{"compound": "O dangling bond on a single Si near the SiO2/Si(111) interface (model 2)", "system": "0.7 Å deep in amorphous SiO2 measured from interface 2, Fermi level at the VBM of Si, H2 molecules as reservoir", "method": "HSE06", "remark": "one site in one model; not checked against measurements", "formation energy starting from the H-saturated site, charge state q = 0 [eV]": 2.37, "formation energy starting from the H-saturated site, charge state q = -1 [eV]": 2.62}
{"compound": "N dangling bond (backed by two Si) near the interface of nitrided SiO2 on Si0.75Ge0.25(110) strained to Si", "system": "0.2 Å into the Si0.75Ge0.25 from interface 2, Fermi level at the VBM of Si0.75Ge0.25, against H2 molecules", "method": "r2SCAN", "remark": "one site in one model; not checked against measurements", "formation energy starting from the H-saturated site, charge state q = -1 [eV]": 1.90}
{"compound": "near-interface Si dangling bond with two C and one N back-bonds at nitrided SiO2 on 4H-SiC(11-20)", "system": "0.7 Å into the 4H-SiC from interface 1, Fermi level at the VBM of 4H-SiC, against H2 molecules", "method": "r2SCAN", "remark": "one site in one model; not checked against measurements", "formation energy starting from the H-saturated site, charge state q = +1 [eV]": 0.72, "formation energy starting from the H-saturated site, charge state q = 0 [eV]": 1.63, "formation energy starting from the H-saturated site, charge state q = -1 [eV]": 4.00}